First-principles data

GeSi7 in Cm, monoclinic, biaxially strained by +1.6% in the (010) plane / DFT (LDA) / me*: 0.27 m0
Xe (xenon) in P6_3/mmc, hexagonal / rVV10 / me*: 0.35 m0
ZnAuAgSiS4 in I-4, tetragonal, biaxially strained by -1% in the (001) plane / optB88-vdW / me*: 0.18 m0
anatase TiO2 in I41/amd / rMS-RPBEl / me*: 0.61 m0 [observed: electron mass = 1 m_e (anatase, smallest effective mass, slightly oxygen-deficient)]
Cs2TiF2I4 in C2/m / DFT-r2SCAN (remark: doubtful) / me*: 2.14 m0
Nb2BaAg2O7 in I4/mmm, tetragonal / TPSS / me*: 0.49 m0
ZnHg2MgTe4 in Pmm2, orthorhombic / SCAN / me*: 0.04 m0
Ca4BaTe3Se2 in Cm, monoclinic, biaxially strained by -1.2% in the (010) plane / DFT-HSE06 (remark: doubtful) / me*: 0.37 m0
MgSr4Te5 in I4/mmm, tetragonal / DFT-r2SCAN / me*: 0.38 m0
Ca2RbCsSb2 in P4mm, tetragonal, in the CsRbCa2Bi2 lattice / r2SCAN+D3(BJ) / me*: 0.25 m0
SnHgPb3S5 in R3m, rhombohedral / DFT-PBEsol (remark: doubtful: the gap is so narrow that the bands may be inverted) / me*: 0.15 m0
C16H6F4N2O2 in P2_1/c, monoclinic, under 2 GPa pressure / HISS / me*: 3.81 m0
C6Br6 in P2_1/c, monoclinic, biaxially strained by +1.5% in the (100) plane / r2SCAN+D3(BJ) / me*: 0.62 m0
Se (selenium) in R-3, rhombohedral, under 1.5 GPa pressure / HSE06+D3 / me*: 0.39 m0
Cd5OS4 in I-4m2, tetragonal / DFT (LDA) / me*: 0.09 m0
Si2GeC3 in Cm, +1.6% biaxial strain in the (100) plane, other dimensions held / GFN1-xTB (tight binding) / me*: 0.76 m0